Relaxed structures from a DFT study of HfCp(NMe2)3 adsorbed on bare Mo(110)

They can include metastable forms and reference structures, such as a clean host or a free molecule. Learned potentials proposed many of the starting structures, and made any amorphous part.

A slab (C11H23HfMo64N3), relaxed in r2SCAN+rVV10 with the first 32 atoms held:
102
Lattice="10.8912 0 0 -3.6304 10.2683 0 0 0 31" pbc="T T F"
Mo 0.908 1.284 5
Mo 3.63 1.284 5
Mo 6.353 1.284 5
Mo 9.076 1.284 5
Mo 0 3.851 5
Mo 2.723 3.851 5
Mo 5.446 3.851 5
Mo 8.168 3.851 5
Mo -0.908 6.418 5
Mo 1.815 6.418 5
Mo 4.538 6.418 5
Mo 7.261 6.418 5
Mo -1.815 8.985 5
Mo 0.908 8.985 5
Mo 3.63 8.985 5
Mo 6.353 8.985 5
Mo 0 0 7.223
Mo 2.723 0 7.223
Mo 5.446 0 7.223
Mo 8.168 0 7.223
Mo -0.908 2.567 7.223
Mo 1.815 2.567 7.223
Mo 4.538 2.567 7.223
Mo 7.261 2.567 7.223
Mo -1.815 5.134 7.223
Mo 0.908 5.134 7.223
Mo 3.63 5.134 7.223
Mo 6.353 5.134 7.223
Mo -2.723 7.701 7.223
Mo 0 7.701 7.223
Mo 2.723 7.701 7.223
Mo 5.446 7.701 7.223
Mo 0.927 1.304 9.426
Mo -0.005 3.849 9.442
Mo 8.159 3.843 9.431
Mo 1.814 6.423 9.443
Mo 4.527 6.391 9.426
Mo 7.251 6.415 9.443
Mo 0.911 8.993 9.434
Mo 3.639 1.283 9.461
Mo 6.375 1.268 9.479
Mo 9.079 1.285 9.454
Mo 5.447 3.843 9.462
Mo 2.705 3.863 9.482
Mo -0.919 6.428 9.468
Mo -1.819 8.998 9.451
Mo 3.628 8.98 9.455
Mo 6.367 8.976 9.469
Mo 0.003 0.019 11.578
Mo 1.827 2.551 11.559
Mo 4.555 2.554 11.599
Mo 7.281 2.569 11.58
Mo 9.968 2.587 11.557
Mo 3.647 5.129 11.562
Mo 6.378 5.122 11.598
Mo 9.063 5.124 11.559
Mo 0.021 7.724 11.562
Mo 2.698 7.715 11.563
Mo 5.438 7.682 11.565
Mo -0.888 10.251 11.593
Mo 1.828 10.25 11.585
Mo 0.858 5.164 11.761
Mo 4.633 10.201 11.77
Mo -2.712 7.685 11.91
C 5.422 8.675 13.639
C 6.241 9.912 13.637
C 6.387 7.518 13.666
C -3.211 9.471 13.674
N 1.017 5.06 13.981
H 3.15 5.113 14.03
C 7.746 8.021 13.988
H 6.074 6.59 14.139
H 1.771 3.077 14.179
H -0.004 3.221 14.242
Hf -0.828 6.319 14.153
H 2.333 6.701 14.229
H -2.494 10.124 14.163
H 9.589 0.469 14.286
H 8.712 3.419 14.308
H 4.548 8.617 14.282
H -0.324 9.599 14.255
C 0.928 3.704 14.536
C 2.274 5.637 14.471
H -2.697 7.733 14.944
C 0.045 9.25 15.225
H 7.297 3.83 15.265
C 8.399 3.846 15.265
N -0.083 7.818 15.326
H 1.097 9.57 15.29
N 8.91 5.192 15.431
H 0.98 3.723 15.635
H 2.37 5.516 15.559
H -0.512 9.768 16.023
H 8.741 3.184 16.077
C 0.475 7.342 16.58
C 8.429 5.735 16.69
H 7.329 5.772 16.709
H 0.369 6.254 16.675
H 1.546 7.58 16.661
H -2.094 6.748 16.857
H -0.03 7.795 17.447
H 8.746 5.118 17.544

A slab (C11H23HfMo64N3), relaxed in r2SCAN+rVV10 with the first 32 atoms held:
102
Lattice="10.8912 0 0 -3.6304 10.2683 0 0 0 31" pbc="T T F"
Mo 0.908 1.284 5
Mo 3.63 1.284 5
Mo 6.353 1.284 5
Mo 9.076 1.284 5
Mo 0 3.851 5
Mo 2.723 3.851 5
Mo 5.446 3.851 5
Mo 8.168 3.851 5
Mo -0.908 6.418 5
Mo 1.815 6.418 5
Mo 4.538 6.418 5
Mo 7.261 6.418 5
Mo -1.815 8.985 5
Mo 0.908 8.985 5
Mo 3.63 8.985 5
Mo 6.353 8.985 5
Mo 0 0 7.223
Mo 2.723 0 7.223
Mo 5.446 0 7.223
Mo 8.168 0 7.223
Mo -0.908 2.567 7.223
Mo 1.815 2.567 7.223
Mo 4.538 2.567 7.223
Mo 7.261 2.567 7.223
Mo -1.815 5.134 7.223
Mo 0.908 5.134 7.223
Mo 3.63 5.134 7.223
Mo 6.353 5.134 7.223
Mo -2.723 7.701 7.223
Mo 0 7.701 7.223
Mo 2.723 7.701 7.223
Mo 5.446 7.701 7.223
Mo -0.002 3.844 9.435
Mo 1.812 6.418 9.438
Mo 7.24 6.416 9.441
Mo -1.806 8.997 9.437
Mo 6.362 8.996 9.444
Mo 0.895 1.292 9.451
Mo 3.624 1.28 9.452
Mo 6.338 1.294 9.461
Mo 9.052 1.299 9.451
Mo 2.738 3.845 9.463
Mo 5.463 3.829 9.46
Mo 8.155 3.868 9.466
Mo -0.917 6.424 9.462
Mo 4.548 6.402 9.47
Mo 0.916 8.982 9.451
Mo 3.647 8.968 9.451
Mo -0.928 10.255 11.545
Mo -0.003 0.037 11.56
Mo -0.888 2.565 11.58
Mo 1.778 2.592 11.565
Mo -1.745 5.142 11.577
Mo 3.633 5.143 11.556
Mo 0.901 5.151 11.577
Mo 0.042 7.699 11.577
Mo 2.697 7.676 11.585
Mo 1.798 10.249 11.553
Mo 4.54 10.232 11.573
Mo 4.487 2.518 11.726
Mo 7.26 2.557 11.711
Mo -2.726 7.717 11.663
Mo 5.435 7.731 11.699
Mo 6.341 5.107 11.756
C 8.088 6.145 13.509
H 8.361 0.176 13.821
H -1.945 5.523 13.816
C 5.903 6.981 13.793
C 8.208 7.575 13.806
C 6.859 8.095 13.773
C 6.685 5.702 13.886
H 6.582 0.286 14.045
N 7.594 2.154 13.998
N 3.974 2.583 13.985
H 9.713 2.255 14.189
H 1.99 3.368 14.162
Hf 5.91 3.46 14.17
H 3.267 4.574 14.239
H 6.623 9.081 14.159
H 4.456 0.543 14.319
C 7.534 0.738 14.329
H 2.727 0.894 14.277
H 4.961 7.072 14.328
H -1.864 8.032 14.346
C 3.015 3.545 14.538
H 8.864 3.771 14.522
C 3.706 1.282 14.608
C 8.8 2.692 14.639
H 6.712 5.32 14.936
H 7.706 0.558 15.401
H 3.002 3.492 15.635
H 3.682 1.368 15.704
H 8.811 2.454 15.712
N 5.822 3.683 16.25
H 6.032 1.59 16.434
H 5.485 5.747 16.518
C 5.911 2.482 17.056
C 5.597 4.83 17.102
H 5.007 2.328 17.668
H 4.682 4.713 17.703
H 6.766 2.517 17.75
H 6.426 4.983 17.812

A slab (C11H23HfMo64N3), relaxed in rev-vdW-DF2 with the first 32 atoms held:
102
Lattice="10.9054 0 0 -3.6351 10.2817 0 0 0 31.0403" pbc="T T F"
Mo 0.909 1.286 5.006
Mo 3.635 1.286 5.006
Mo 6.361 1.286 5.006
Mo 9.088 1.286 5.006
Mo 0 3.856 5.006
Mo 2.727 3.856 5.006
Mo 5.453 3.856 5.006
Mo 8.179 3.856 5.006
Mo -0.909 6.426 5.006
Mo 1.817 6.426 5.006
Mo 4.544 6.426 5.006
Mo 7.27 6.426 5.006
Mo -1.817 8.997 5.006
Mo 0.909 8.997 5.006
Mo 3.635 8.997 5.006
Mo 6.361 8.997 5.006
Mo 0 0 7.232
Mo 2.727 0 7.232
Mo 5.453 0 7.232
Mo 8.179 0 7.232
Mo -0.909 2.57 7.232
Mo 1.817 2.57 7.232
Mo 4.544 2.57 7.232
Mo 7.27 2.57 7.232
Mo -1.817 5.141 7.232
Mo 0.909 5.141 7.232
Mo 3.635 5.141 7.232
Mo 6.361 5.141 7.232
Mo -2.727 7.711 7.232
Mo 0 7.711 7.232
Mo 2.727 7.711 7.232
Mo 5.453 7.711 7.232
Mo 0.928 1.305 9.434
Mo 8.169 3.849 9.442
Mo 4.534 6.401 9.435
Mo 0.912 9.007 9.445
Mo 3.643 1.285 9.471
Mo 6.383 1.27 9.489
Mo 9.091 1.285 9.466
Mo 5.454 3.848 9.472
Mo -0.006 3.857 9.457
Mo 2.707 3.87 9.492
Mo -0.919 6.436 9.48
Mo 1.815 6.43 9.457
Mo 7.262 6.426 9.456
Mo -1.825 9.008 9.466
Mo 3.634 8.992 9.466
Mo 6.376 8.986 9.476
Mo 0.004 0.02 11.589
Mo 1.828 2.558 11.57
Mo 4.56 2.557 11.608
Mo 7.294 2.568 11.596
Mo 9.985 2.592 11.572
Mo 3.651 5.139 11.574
Mo 6.382 5.125 11.606
Mo 9.075 5.143 11.584
Mo 0.017 7.733 11.581
Mo 2.703 7.723 11.578
Mo 5.45 7.694 11.579
Mo -0.889 10.269 11.603
Mo 1.836 10.264 11.601
Mo 0.858 5.174 11.784
Mo 4.625 10.227 11.767
Mo -2.712 7.688 11.923
C 6.225 9.948 13.65
C 6.384 7.551 13.697
C 5.412 8.702 13.652
C -3.239 9.52 13.707
N 1.021 5.076 14.011
C 7.741 8.067 14.01
H 3.164 5.123 14.073
H 1.776 3.086 14.232
Hf -0.82 6.354 14.18
H 6.072 6.615 14.174
H 2.346 6.726 14.248
H -0.33 9.633 14.225
H -2.523 10.184 14.198
H 9.56 0.509 14.283
H -0.01 3.23 14.271
H 8.714 3.484 14.312
H 4.52 8.641 14.286
C 2.28 5.658 14.507
C 0.925 3.719 14.578
H -2.697 7.771 14.963
C 0.034 9.31 15.214
H 7.286 3.885 15.279
C 8.397 3.899 15.283
N -0.078 7.874 15.35
H 1.09 9.646 15.284
N 8.912 5.245 15.471
H 2.367 5.549 15.606
H 0.962 3.749 15.687
H -0.541 9.844 16
H 8.737 3.218 16.091
C 0.482 7.432 16.619
H 7.315 5.819 16.748
C 8.425 5.781 16.735
H 0.388 6.339 16.742
H 1.558 7.687 16.7
H -2.11 6.8 16.914
H -0.034 7.905 17.48
H 8.737 5.15 17.593

A slab (C11H23HfMo64N3), relaxed in vdW-DF2 with the first 32 atoms held:
102
Lattice="11.1831 0 0 -3.7277 10.5435 0 0 0 31.8308" pbc="T T F"
Mo 0.932 1.318 5.134
Mo 3.727 1.318 5.134
Mo 6.523 1.318 5.134
Mo 9.319 1.318 5.134
Mo 0 3.954 5.134
Mo 2.796 3.954 5.134
Mo 5.592 3.954 5.134
Mo 8.387 3.954 5.134
Mo -0.932 6.59 5.134
Mo 1.864 6.59 5.134
Mo 4.66 6.59 5.134
Mo 7.456 6.59 5.134
Mo -1.864 9.226 5.134
Mo 0.932 9.226 5.134
Mo 3.727 9.226 5.134
Mo 6.523 9.226 5.134
Mo 0 0 7.417
Mo 2.796 0 7.417
Mo 5.592 0 7.417
Mo 8.387 0 7.417
Mo -0.932 2.636 7.417
Mo 1.864 2.636 7.417
Mo 4.66 2.636 7.417
Mo 7.456 2.636 7.417
Mo -1.864 5.272 7.417
Mo 0.932 5.272 7.417
Mo 3.727 5.272 7.417
Mo 6.523 5.272 7.417
Mo -2.796 7.907 7.417
Mo 0 7.907 7.417
Mo 2.796 7.907 7.417
Mo 5.592 7.907 7.417
Mo 0.946 1.317 9.689
Mo 3.73 1.319 9.702
Mo 6.537 1.311 9.709
Mo 9.335 1.312 9.718
Mo 8.377 3.948 9.676
Mo -0.004 3.955 9.709
Mo 2.774 3.969 9.735
Mo 5.589 3.951 9.701
Mo -0.922 6.58 9.716
Mo 1.861 6.593 9.711
Mo 4.661 6.579 9.691
Mo 7.437 6.603 9.711
Mo -1.882 9.236 9.715
Mo 0.934 9.235 9.68
Mo 3.734 9.21 9.715
Mo 6.518 9.226 9.735
Mo 2.787 0.01 11.884
Mo 1.877 2.627 11.874
Mo 4.673 2.626 11.901
Mo -0.92 2.662 11.858
Mo 7.462 2.664 11.871
Mo 3.742 5.259 11.873
Mo 6.523 5.276 11.878
Mo 9.31 5.265 11.896
Mo 0.001 7.915 11.9
Mo 2.776 7.894 11.867
Mo 1.85 10.531 11.875
Mo 8.335 0.026 11.988
Mo -2.7 7.855 11.991
Mo 5.596 7.897 11.959
Mo -3.715 10.527 11.954
Mo 0.917 5.288 12.135
C 6.026 8.228 14.389
C 4.878 9.087 14.416
C 7.195 9.084 14.41
C 5.32 10.45 14.415
C 6.771 10.44 14.437
N 1.048 5.226 14.514
Hf -0.819 6.446 14.549
H -2.983 8.746 14.624
H 3.866 8.771 14.617
H -0.79 9.861 14.592
H -0.061 0.737 14.705
H 8.435 0.749 14.704
H 6.027 7.189 14.681
H 0.12 3.315 14.752
H 3.168 5.403 14.816
H 2.286 6.947 14.786
H 1.886 3.287 14.891
H 9.16 3.478 14.876
C 0.98 3.864 15.13
C 2.238 5.909 15.115
H 7.535 3.857 15.434
C -0.456 9.579 15.593
C 8.604 3.99 15.662
N 8.966 5.416 15.725
N -0.457 8.12 15.742
H 0.55 10.004 15.735
H 0.9 3.934 16.224
H 2.186 5.887 16.212
H -1.127 10.053 16.327
H 8.809 3.487 16.62
H 7.084 5.968 16.561
C 8.158 6.079 16.771
H 8.381 7.145 16.822
C -0.016 7.754 17.107
H -0.023 6.668 17.249
H 1.004 8.111 17.307
H 8.344 5.635 17.76
H -0.68 8.187 17.87
